Compound	Space group	Case	Method	Remark	Result
bismuth	-	slab cut parallel to the (0001) plane, about 8 Å thick, with In for the outermost Bi	PBE+D3(BJ)+SOC	-	density of electronic states g(E) within roughly 0.2 eV on either side of the Fermi level 0.421 states/eV per atom
Sc5N4P	I4/m	-	PBE	-	density of electronic states g(E) within roughly 0.2 eV on either side of the Fermi level 0.063 states/eV per atom
CoRuSi₂(100)	P2₁	13.7 Å film	PBEsol	-	density of electronic states g(E) within roughly 0.2 eV on either side of the Fermi level 0.518 states/eV per atom; spin polarization near E_F -9.88 %; max. atomic spin moment m_s 0.575 μB
Ni₂CaAs₂(100)	I4/mmm	8.2 Å film	PBE	-	density of electronic states g(E) within roughly 0.2 eV on either side of the Fermi level 0.595 states/eV per atom
L12 InSc₃	-	-	PBE	-	density of electronic states g(E) within roughly 0.2 eV on either side of the Fermi level 1.774 states/eV per atom; mean carrier speed at the Fermi energy 1.807 10⁵ m/s
AgCo(112̄0)	R3̄m	9.5 Å film	PBE	-	density of electronic states g(E) within roughly 0.2 eV on either side of the Fermi level 1.096 states/eV per atom; spin polarization near E_F -69.47 %; max. atomic spin moment m_s 1.877 μB
SnNi₃(100)	Pmmn	6.4 Å film	PBE	doubtful	density of electronic states g(E) within roughly 0.2 eV on either side of the Fermi level 1.210 states/eV per atom
rhodium germanide	-	slab cut parallel to the (100) plane, about 9 Å thick, with As for the outermost Ge	WC	-	density of electronic states g(E) within roughly 0.2 eV on either side of the Fermi level 0.621 states/eV per atom
NiCuAl2	P4/mmm	-	LDA	-	density of electronic states g(E) within roughly 0.2 eV on either side of the Fermi level 0.222 states/eV per atom
L11 CuNi(112̄0)	R3̄m	6.2 Å film	BLYP	-	density of electronic states g(E) within roughly 0.2 eV on either side of the Fermi level 1.128 states/eV per atom; spin polarization near E_F -52.22 %; max. atomic spin moment m_s 0.524 μB
CrTi₃N₄	C2/m	-	optB88-vdW	-	density of electronic states g(E) within roughly 0.2 eV on either side of the Fermi level 0.367 states/eV per atom; spin polarization near E_F -28.39 %; max. atomic spin moment m_s 1.598 μB
alpha-ZrSi	Pnma	-	PBEsol	-	density of electronic states g(E) within roughly 0.2 eV on either side of the Fermi level 0.260 states/eV per atom
InPd₂Lu₂	-	slab cut parallel to the (100) plane, about 8 Å thick (on the ordered crystal's own axes)	PBEsol	doubtful	density of electronic states g(E) within roughly 0.2 eV on either side of the Fermi level 0.670 states/eV per atom
CrB-type nickel monoboride(001)	-	10.4 Å film	PBE	-	density of electronic states g(E) within roughly 0.2 eV on either side of the Fermi level 0.282 states/eV per atom
NiFeB₂(010)	Pmc2₁	7.8 Å film	LDA	doubtful	density of electronic states g(E) within roughly 0.2 eV on either side of the Fermi level 0.799 states/eV per atom
CdTi(100)	P4/nmm	10.0 Å film	PW91	-	density of electronic states g(E) within roughly 0.2 eV on either side of the Fermi level 0.989 states/eV per atom